Calculated properties

- Rb3Np3ZrSe8 (R-3m): r²SCAN+rVV10 Zr–Se nearest-neighbor distance 2.74 Å, Np–Se nearest-neighbor distance 2.92 Å, Rb–Se nearest-neighbor distance 3.41 Å